DFT results

lead magnesium tin sulfide (Pb2MgSnS4) (P2/m, monoclinic) by DFT-r2SCAN (remark: without LO-TO splitting) -> top zone-centre optical mode 249 cm^-1